With PBE, we obtain for a neutral Al-on-Ni antisite in NiCuAl2 in #123 (32-atom cell, μi = μi(pure element)) an energy of formation of 2.46 eV. Calculations on a neutral Mg vacancy (site 2 of 2) in ordered Mg0.75Cd0.25F2 in #10 (24-atom cell, μi = μi(pure element)) with PBEsol yield an energy of formation of 12.94 eV. Calculations on a neutral F interstitial defect in ordered Mg0.5Zn0.5O in #123 (32-atom cell, μi = μi(pure element)) with WC (remark: doubtful: it includes the strain energy of another functional's geometry) yield an energy of formation of 2.05 eV. With PBEsol+D3(BJ), we obtain for a neutral Zn vacancy in ordered Zn2Sn0.5Si0.5O4 in #82 (28-atom cell, μi = μi(pure element)) (remark: doubtful: it includes the strain energy of another functional's geometry) an energy of formation of 6.46 eV.